Formula & Space group & System & Functional & Remark & Result & experiment \\
\hline
SnGeSeTe & Pmmm, orthorhombic & at 4 GPa & r2SCAN & - & largest Sn–ligand distance in the first coordination shell 2.943 Å; (V − V$_{0}$)/V$_{0}$ -6.306 % & - \\
MgScAlTe$_{4}$ & I$\bar{4}$, tetragonal & -0.5% axial strain in the [110] direction & PBEsol & - & E$_{strain}$ 0.088 meV atom⁻¹; uniaxial normal stress (compression negative) -0.162 GPa & - \\
VMo2TaSe8 & P3m1 & -1.5% uniaxial strain along [11-20] & rev-vdW-DF2 & - & DOS near E$_{F}$ (about ±0.4 eV) 0.334 states/eV per atom; spin polarization near the Fermi level -8.14 %; highest spin moment of any atom 0.846 μ_B; E$_{strain}$ 2.266 meV atom⁻¹; uniaxial normal stress (compression negative) -2.298 GPa & - \\
cubic LAO & - & - & HSE06 & - & computed minimum direct band gap 5.052 eV & LaAlO3 (perovskite, R-3c): band gap = 5.6 eV \\
NbCo$_{2}$ & P6$_{3}$/mmc, hexagonal & biaxially strained by -4.5% in the (10$\bar{1}$0) plane & HSE06 & doubtful: the cell isn't fully relaxed & DOS near E$_{F}$ (about ±0.4 eV) 0.527 states/eV per atom; spin polarization near the Fermi level -8.96 %; highest spin moment of any atom 2.109 μ_B; E$_{strain}$ 10.67 meV atom⁻¹; average in-plane stress (tensile positive) -6.619 GPa & - \\
Mn$_{2}$CoZnC & P4/mmm, tetragonal & - & PET-OMat-S (machine-learned potential) & - & arithmetic mean of the Voigt and Reuss shear moduli 78.63 GPa; modulus of elasticity (Hill average) 199.3 GPa; elastic constant C$_{11}$ 280.9 GPa; elastic constant C$_{12}$ 34.91 GPa; elastic constant C$_{13}$ 79.47 GPa; elastic constant C$_{33}$ 354.5 GPa & - \\
MoNiCuAl & P4mm & - & rev-vdW-DF2 & doubtful: it includes the strain energy of another functional's geometry & ΔE$_{f}$ -0.17 eV per atom & - \\
In$_{5}$Te$_{6}$ & C2/m, monoclinic & biaxially strained by -4.5% in the (010) plane & LDA & - & DOS near E$_{F}$ (about ±0.4 eV) 0.300 states/eV per atom & - \\